formula & symmetry & case & functional & result \\
\hline
orthorhombic Nb$_3$HfO$_8$ & Cmmm & +1.6% uniaxial strain along [100], other dimensions held & DFT-PBEsol & density of states within about 0.4 eV of the Fermi level 0.550 states/eV per atom; energy relative to the unstrained cell 4.174 meV/atom; uniaxial stress, positive in tension 7.413 GPa \\
Hf3Ta3BC5 & Cm & - & DFT (r2SCAN) & density of states within about 0.4 eV of the Fermi level 0.244 states/eV per atom \\
monoclinic Ti$_2$Nb$_2$Se$_5$Te$_3$ & Pm & - & PBE+D3(BJ) & density of states within about 0.4 eV of the Fermi level 0.679 states/eV per atom \\
pyrite-type PdSb$_2$ & - & - & WC & density of states within about 0.4 eV of the Fermi level 0.322 states/eV per atom \\
Hf4Ni7Ge6 & Im-3m & +1.6% uniaxial strain along [001] & DFT-PBEsol & density of states within about 0.4 eV of the Fermi level 0.741 states/eV per atom; energy relative to the unstrained cell 1.738 meV/atom; uniaxial stress, positive in tension 2.631 GPa \\
monoclinic Ni$_7$PdGe$_7$Si & Pm & +1.6% biaxial strain in the (001) plane & DFT-PBE & density of states within about 0.4 eV of the Fermi level 0.341 states/eV per atom; energy relative to the unstrained cell 4.505 meV/atom; mean in-plane stress, positive in tension 3.085 GPa \\
hexagonal MoTaV$_2$P$_4$ & P$\bar{6}$m2 & -2% biaxial strain in the (0001) plane & revPBE & density of states within about 0.4 eV of the Fermi level 0.388 states/eV per atom \\
rhombohedral IrCoRu$_2$Si$_8$ & R3m & at 3 GPa & DFT-PBE & density of states within about 0.4 eV of the Fermi level 0.402 states/eV per atom \\